Simulation summary

With r²SCAN, we obtain for an O atom (neighbours Ga at 1.88 Å (which has 4 O), In at 2.09 Å (5 O), In at 2.13 Å (5 O); 2.59 Å from the defect) at an O vacancy (charge +2; the missing O was bonded to 4 In; nearest metals In at 2.1 Å, In at 2.2 Å, In at 2.4 Å, In at 2.7 Å and In at 3.2 Å) in a-InGaO (In:Ga = 2:1) (remark: not checked against measurements; a learned potential made the glass; without the cell's charged background, about 0.2 eV higher per unit of positive charge; with the core hole its sign may differ) an O 1s binding energy shift without final-state effects, relative to the O average in the defect-free film of 0.29 eV and an initial-state O 1s core-level shift (CLS) from the same atom's binding energy in the pristine structure of 0.69 eV. Calculations on an O atom (in C2H7O3Ti; bonded to C and Ti) of the adsorbed product of the step O-Ti(OMe)3* + H2O → O-Ti(OH)(OMe)2* + MeOH (earlier: Ti(OMe)4 monomer binds at O-H and loses OMe as MeOH) on OH-terminated anatase TiO₂(001) (4.7 terminal OH nm⁻²) (adsorbate coverage of 0.78 per nm²) with PBEsol ΔSCF on r2SCAN+rVV10 geometries (remark: not checked against measurements; the real surface's full reconstruction is left out; the product may have lower forms) yield a core-level O 1s binding-energy shift (relative to O bonded to C and Ti in gaseous Ti(OMe)4) of -0.11 eV. Calculations on one impact of a neutral 25 eV Ar atom on Si(111) fully capped with H on top Si sites, 7.8 nm⁻² of which have been exchanged for F (impinging normally, impact parameters 1.72 Å (F, 1.6 Å above the top) and 1.72 Å (Si, at the top), slab 0 K, depth below the host's uppermost atom, negative if above) with r2SCAN molecular dynamics (remark: one trajectory, not a mean) yield a lattice kinetic energy of the slab at time 1.2 fs of 0.00 eV, a lattice kinetic energy of the slab at time 7.1 fs of 0.00 eV, a lattice kinetic energy of the slab at time 13 fs of 0.02 eV, a lattice kinetic energy of the slab at time 19.1 fs of 0.34 eV, a lattice kinetic energy of the slab at time 25.5 fs of 1.62 eV and a lattice kinetic energy of the slab at time 32.4 fs of 2.73 eV. Calculations on interstitial Mg in BN (space group F-43m) (neutral) with r2SCAN + T-matrix and Boltzmann transport (remark: this method missed its lab check) yield a lattice heat conductivity for 1 × 10¹⁷ defects per cubic centimetre at 300 K of 810 W/m·K, a κL at 300 K with 1 × 10¹⁸ defects/cm³ of 775 W/m·K, a 300 K lattice thermal conductivity at a defect density of 1E19 cm-3 of 578 W/m·K and a lattice thermal conductivity at 300 K for a defect concentration of 1 × 10²⁰ cm⁻³ of 247 W/m·K. Calculations on a free-standing α-Al₂O₃(0001) slab (corundum, R3̄c) with 7 cation layers (Miller-indexed on a 4.8 × 4.8 × 13.0 Å cell, 2×2 surface supercell, no adsorbates, 1 La replacing Al per 78 Å² cell in the first subsurface cation layer) with LDA on r2SCAN+rVV10 geometries (remark: the same calculation in r2SCAN+rVV10 missed its lab check) yield a La segregation energy with respect to the middle of the slab (negative values favour segregation) of -0.867 eV per La. With HSE06, we obtain for a Ca–C defect pair (Ca_Al–C_Al) in α-alumina (charge -1, spin 1/2, about C1 symmetry, nucleus: Ca with 6 O at 2.06 to 2.37 Å, part of the defect, 3.18 Å from the atom with the most spin) (remark: the isotropic part lacks core polarization) a ⁴³Ca hyperfine tensor eigenvalue of smallest absolute value of -1.32 MHz, an intermediate-magnitude principal value of the ⁴³Ca hyperfine tensor of -1.34 MHz and a Ca-43 hyperfine principal value with the largest modulus of -2.45 MHz. Calculations on the removal of one surface atom as SiS(g) on initially bare 4H-SiC(11-20), after adsorbing 7.5 S per nm² (1.07 nm² cell) with RPBE//r2SCAN+rVV10 (remark: not checked against measurements; an upper bound) yield a lowest removal energy found among the sites, with any ligands supplied by the surface of 4.30 eV. Calculations on the recoil ejection of TiO from the surface of TiN(100), N→O substituted (2.8 nm⁻²), from the bare surface (TiO with its bridging ligands kicked collectively along the outward normal, 3 Ti–N + 1 Ti–O + 4 O–Ti bonds to the surface, Ti depth 0.22 Å below the top atom, cell area 0.71 nm², 0 K) with r2SCAN molecular dynamics (remark: not checked against measurements; the threshold for a recoil of one of its atoms alone could be quite different) yield a threshold recoil energy Eth of 10.6 eV and a recoil threshold energy normalised by the frozen-atom removal energy of 0.90.